Calculated properties

[r²SCAN] ordered In0.5Ga1.5O3 [Cm]: κph,a (300 K, r2SCAN BTE) = 8.32 W/(m·K), lattice thermal conductivity along the b axis at 300 K (BTE, r2SCAN) = 15.07 W/(m·K), κph ∥ c (300 K, BTE, r2SCAN) = 10.35 W/(m·K), mean free path above which phonons carry half of the heat at 300 K (Boltzmann transport, r²SCAN) = 56.6 nm, direction-averaged phonon thermal conductivity of the isotopically pure crystal at 300 K from the Boltzmann transport equation with r2SCAN = 11.36 W/(m·K), r2SCAN BTE 4ph share of heat-carrying phonon scattering at T = 300 K = 6.0 %
[G₀W₀@r²SCAN] Bi2Ge3Te6 [R3m]: Fermi-level band narrowing in r2SCAN-based single-shot GW = -9 %, occupied quasiparticle bandwidth from one-shot GW on r2SCAN = 14.47 eV, Z(EF) from r2SCAN-based G0W0 = 0.754
[r²SCAN's bands fitted to HSE06's (with spin-orbit coupling)] Cd2ZnS3 [Imm2]: Eg of the adopted band structure in HSE06 with spin-orbit interaction = 2.39 eV
[r²SCAN, from the optical spectrum] DyTl7 [Fm-3m]: conduction-electron plasma energy = 5.58 eV
[Boltzmann equation in the hybrid HSE06] Zn3MoN4 [Pmn21]: off-diagonal fraction κOD/κL at 300 K from phonon Boltzmann transport at the HSE06 level = 0.95 %, κL anisotropy (max/min) at 300 K from the HSE06 phonon BTE = 1.22, smallest eigenvalue of κ_lat (HSE06, phonon BTE, T = 300 K) = 27.84 W/(m·K), mean relative phonon linewidth at 300 K (BTE, HSE06) = 1.31 %, average lattice thermal conductivity at 300 K from the Boltzmann transport equation (HSE06) = 30.36 W/(m·K), orientation-averaged phonon thermal conductivity at 300 K for a crystallite size of 50 nm, calculated with the HSE06 hybrid functional = 8.2 W/(m·K)
[r²SCAN with independent particles and HSE06's gap] LuMoO4 [C2/c]: difference in optical absorption threshold between polarizations = 0.33 eV, independent-particle electronic dielectric constant = 5.08, maximum theoretical power conversion efficiency (PCE) of a solar absorber layer 500 nm thick = 18.0 %, absorption coefficient at 589 nm = 1.42 per μm
[r²SCAN] UHf3N4 [R-3m] (remark: the magnetic order is undecided): maximum atomic magnetic moment μ_max = 1.59 μ_B, saturation magnetic polarisation Js = 0.24 T, spin polarization ratio at the Fermi energy (absolute value) = 19 %, energy of the lowest non-ferromagnetic order relative to the ferromagnetic state = 0.0 meV per magnetic atom
[r²SCAN+U with the gap of HSE06, with independent particles] Sr3GaWO7 [I4mm]: film k at 248 nm = 0.81, film refractive index at 248 nm = 2.43